Within r²SCAN, Y₈Sc [I4/mmm] is found to have a shortest Y–Y distance of 3.49 angstrom and a nearest-neighbour bond length d(Y–Sc) of 3.54 angstrom.
Zr₂Sb [C2/m] was studied in r²SCAN, where its shortest Zr–Zr distance equals 2.89 angstrom and its nearest-neighbour bond length d(Zr–Sb) equals 2.94 angstrom.
SrSb [P6̄2m] was studied in r2SCAN+rVV10, where its shortest Sb–Sb distance equals 2.89 angstrom and its nearest-neighbour bond length d(Sr–Sb) equals 3.35 angstrom.
Within r²SCAN, Ti₂Pd₂In [P4/mbm] is found to have a nearest-neighbour bond length d(Ti–Pd) of 2.63 angstrom and a nearest-neighbour bond length d(Pd–In) of 2.88 angstrom.
Within r2SCAN+U, Bi₂CuO₄ [I4cm] is found to have a nearest-neighbour bond length d(Cu–O) of 1.93 angstrom and a nearest-neighbour bond length d(Bi–O) of 2.20 angstrom.
LiV₃O(PO₄)₃ [P2₁/m] was studied in r2SCAN+U, where its nearest-neighbour bond length d(P–O) equals 1.50 angstrom, its nearest-neighbour bond length d(V–O) equals 1.77 angstrom and its nearest-neighbour bond length d(Li–O) equals 1.92 angstrom.
Within r2SCAN+U+rVV10, RbVSbI₆ [P312] is found to have a nearest-neighbour bond length d(V–I) of 2.87 angstrom, a nearest-neighbour bond length d(Sb–I) of 3.03 angstrom and a nearest-neighbour bond length d(Rb–I) of 3.57 angstrom.
Within r²SCAN, SrCrN₂ [P2₁/c] is found to have a nearest-neighbour bond length d(Cr–N) of 1.79 angstrom and a nearest-neighbour bond length d(Sr–N) of 2.58 angstrom.
Within r²SCAN, Cu₃SnSeS₃ [Cm] is found to have a nearest-neighbour bond length d(Cu–S) of 2.27 angstrom, a nearest-neighbour bond length d(Cu–Se) of 2.41 angstrom and a nearest-neighbour bond length d(Sn–S) of 2.45 angstrom.
Li₃Ce₃PuS₈ [R3̄m] was studied in r²SCAN, where its nearest-neighbour bond length d(Pu–S) equals 2.73 angstrom, its nearest-neighbour bond length d(Li–S) equals 2.80 angstrom and its nearest-neighbour bond length d(Ce–S) equals 2.83 angstrom.
Within r2SCAN+U+rVV10, CsCd₂MnI₈ [P1̄] is found to have a nearest-neighbour bond length d(Mn–I) of 2.73 angstrom, a nearest-neighbour bond length d(Cd–I) of 2.75 angstrom and a nearest-neighbour bond length d(Cs–I) of 3.75 angstrom.
Within r2SCAN+U, Ca₃Fe₂Ga₂O₁₀ [Pc] is found to have a nearest-neighbour bond length d(Ga–O) of 1.81 angstrom, a nearest-neighbour bond length d(Fe–O) of 1.82 angstrom and a nearest-neighbour bond length d(Ca–O) of 2.21 angstrom.
Within r²SCAN, RhIrTaO₆ [P4₂nm] is found to have a nearest-neighbour bond length d(Ir–O) of 1.96 angstrom, a nearest-neighbour bond length d(Ta–O) of 1.97 angstrom and a nearest-neighbour bond length d(Rh–O) of 2.00 angstrom.
Within r²SCAN, ordered Ta₀.₅Nb₂.₅Ir [P4̄m2] is found to have a shortest Nb–Nb distance of 2.56 angstrom, a nearest-neighbour bond length d(Ta–Nb) of 2.58 angstrom and a nearest-neighbour bond length d(Ta–Ir) of 2.87 angstrom.
Within r²SCAN, Ni9Zn2Al [P4/mmm] is found to have a nearest-neighbour bond length d(Ni–Al) of 2.49 angstrom, a shortest Ni–Ni distance of 2.49 angstrom and a nearest-neighbour bond length d(Ni–Zn) of 2.50 angstrom.
Within r²SCAN, La₂Mg₁₅Zn₂ [R3̄m] is found to have a shortest Zn–Zn distance of 2.79 angstrom, a shortest Mg–Mg distance of 2.94 angstrom and a nearest-neighbour bond length d(La–Zn) of 3.52 angstrom.
Sc₄Rh₇Sb₆ [Im3̄m] was studied in r²SCAN, where its nearest-neighbour bond length d(Rh–Sb) equals 2.66 angstrom and its nearest-neighbour bond length d(Sc–Rh) equals 3.02 angstrom.
Cs2NbCl4F2 [I4/mmm] was studied in r2SCAN+rVV10, where its nearest-neighbour bond length d(Nb–F) equals 1.91 angstrom, its nearest-neighbour bond length d(Nb–Cl) equals 2.46 angstrom and its nearest-neighbour bond length d(Cs–Cl) equals 3.53 angstrom.
Ti3TaRu2 [P4/mmm] was studied in r²SCAN, where its nearest-neighbour bond length d(Ti–Ru) equals 2.65 angstrom and its nearest-neighbour bond length d(Ti–Ta) equals 2.85 angstrom.
Within r²SCAN, Zr₂V₃Ge₄ [Pnma] is found to have a nearest-neighbour bond length d(V–Ge) of 2.48 angstrom, a shortest Ge–Ge distance of 2.56 angstrom and a nearest-neighbour bond length d(Zr–Ge) of 2.71 angstrom.
Within r²SCAN, Pt₇Cu₂ [P3̄1m] is found to have a nearest-neighbour bond length d(Pt–Cu) of 2.69 angstrom and a shortest Pt–Pt distance of 2.70 angstrom.
Within r²SCAN, TiFeIrGa [F4̄3m] is found to have a nearest-neighbour bond length d(Fe–Ga) of 2.58 angstrom, a nearest-neighbour bond length d(Ti–Fe) of 2.58 angstrom and a nearest-neighbour bond length d(Ti–Ir) of 2.58 angstrom.
Within r²SCAN, Hf₃Ti₃CoAs₂ [P6̄2m] is found to have a nearest-neighbour bond length d(Ti–Co) of 2.44 angstrom, a nearest-neighbour bond length d(Ti–As) of 2.76 angstrom and a nearest-neighbour bond length d(Hf–As) of 2.77 angstrom.
Within r²SCAN, Hf₂Pt₂SnGe [Pm] is found to have a nearest-neighbour bond length d(Hf–Pt) of 2.64 angstrom, a nearest-neighbour bond length d(Pt–Ge) of 2.65 angstrom and a nearest-neighbour bond length d(Pt–Sn) of 2.71 angstrom.
Within r²SCAN, Sc₂SnSe₄ [Cmcm] is found to have a nearest-neighbour bond length d(Sc–Se) of 2.66 angstrom and a nearest-neighbour bond length d(Sn–Se) of 2.78 angstrom.
Rb₄HBr₂Cl [P2/m] was studied in r2SCAN+rVV10, where its nearest-neighbour bond length d(Rb–H) equals 3.15 angstrom, its nearest-neighbour bond length d(Rb–Cl) equals 3.25 angstrom and its nearest-neighbour bond length d(Rb–Br) equals 3.35 angstrom.
Within r²SCAN, CuAgSn [Immm] is found to have a shortest Cu–Cu distance of 2.65 angstrom, a nearest-neighbour bond length d(Cu–Ag) of 2.71 angstrom and a nearest-neighbour bond length d(Cu–Sn) of 2.76 angstrom.
LaYSb [P4/nmm] was studied in r2SCAN+rVV10, where its shortest Y–Y distance equals 3.24 angstrom, its nearest-neighbour bond length d(Y–Sb) equals 3.26 angstrom and its nearest-neighbour bond length d(La–Sb) equals 3.35 angstrom.
Y₃Zn₉Si₂ [Immm] was studied in r²SCAN, where its nearest-neighbour bond length d(Zn–Si) equals 2.47 angstrom, its shortest Zn–Zn distance equals 2.48 angstrom and its nearest-neighbour bond length d(Y–Zn) equals 3.04 angstrom.
Within r2SCAN+rVV10, ordered SrI₁.₅Cl₀.₅ [C2/m] is found to have a nearest-neighbour bond length d(Sr–Cl) of 2.96 angstrom and a nearest-neighbour bond length d(Sr–I) of 3.26 angstrom.
Cm₂CCl₂ [P3̄m1] was studied in r2SCAN+rVV10, where its minimum Cm–C interatomic distance equals 2.59 angstrom and its minimum Cm–Cl interatomic distance equals 2.82 angstrom.
RaLa₂FeS₅ [I4/mcm] was studied in r²SCAN, where its nearest-neighbour bond length d(Fe–S) equals 2.28 angstrom, its nearest-neighbour bond length d(La–S) equals 2.85 angstrom and its nearest-neighbour bond length d(Ra–S) equals 3.41 angstrom.